butane adsorbed on hydroxylated α-Al2O3(0001), with 15.3 bridging OH per nm², coverage 0.73 per nm², intact | ωB97M-V//r²SCAN+rVV10 (remark: not checked against measurements) | adsorption energy (negative if bound): -0.46 eV
acetic acid adsorbed on a free monolayer of h-BN, coverage 0.74 per nm², intact | ωB97M-V//r²SCAN+rVV10 (remark: not checked against measurements) | adsorption energy (negative if bound): -0.35 eV
CH₂F₂/a-SiO₂ with 4.1 surface OH groups per nm², coverage 0.69 per nm², intact | HSE06-D3//r²SCAN+rVV10 (remark: the same calculation in r2SCAN+rVV10 missed its lab check; one small patch, and a learned potential made the glass; the surface is metastable, as it has a lower form) | adsorption energy (negative if bound): -0.47 eV
N₂H₄ on the bare molybdenum (110) surface, coverage 0.89 per nm², intact | rev-vdW-DF2 (remark: the same calculation in r2SCAN+rVV10 missed its lab check) | adsorption energy (negative if bound): -1.75 eV
TiCl4 adsorbed on fluorinated wurtzite ZnO(0001), with 5.6 bridging F per nm², coverage 0.92 per nm², intact | r²SCAN+rVV10 (remark: not checked against measurements; partly dissociated, with a bond stretched by over 18%; the slab has an unscreened polarization field; a bond of the surface opens) | adsorption energy (negative if bound): -2.44 eV
AlMe2Cl adsorbed on a free sheet of graphene, coverage 0.77 per nm², intact | RPBE-D3//r²SCAN+rVV10 (remark: not checked against measurements; counts from the monomer, though the vapour can be largely dimers) | adsorption energy (negative if bound): -0.48 eV
HCl on the mixed aluminum/nickel-terminated NiAl (110) surface | rev-vdW-DF2 (remark: this method missed its lab check) | adsorption energy (negative if bound): -0.23 eV
SiH2I2 adsorbed on Si-terminated PtSi(011) (axes b < a < c) | RPBE//rev-vdW-DF2 (remark: the same calculation in rev-vdW-DF2 missed its lab check) | adsorption energy (negative if bound): 0.29 eV | formation energy (against HI(g), SiH4(g) and H2(g)): -0.94 eV
SiHMe3 adsorbed on bare AlN(10-10), coverage 1.08 per nm², intact | RPBE-D3//r²SCAN+rVV10 (remark: not checked against measurements; at best metastable, as a reacted form is lower in r2SCAN+rVV10) | adsorption energy (negative if bound): -0.95 eV
CH₃C-precovered Ir(111) (5.8 CH₃C per nm²) with adsorbed CH₃, 1.03 nm² cell | RPBE//rev-vdW-DF2 (remark: the same calculation in rev-vdW-DF2 missed its lab check on clean surfaces) | adsorption energy (negative if bound): -1.38 eV | change in adsorption energy from the clean surface (positive if weaker): 0.30 eV
(2,4-dimethylpentadienyl)(ethylcyclopentadienyl)ruthenium adsorbed on β-Si3N4(0001) with 6.0 F and 6.0 NH per nm², coverage 0.67 per nm², intact | RPBE-D3//r²SCAN+rVV10 (remark: not checked against measurements) | adsorption energy (negative if bound): -0.61 eV
Hf(NMe2)4 adsorbed on fluorinated monoclinic HfO2(-111), with 18.3 F per nm², coverage 0.76 per nm², intact | ωB97M-V//r²SCAN+rVV10 (remark: not checked against measurements; the surface is metastable, as it has a lower form; a bond of the surface opens) | adsorption energy (negative if bound): -2.72 eV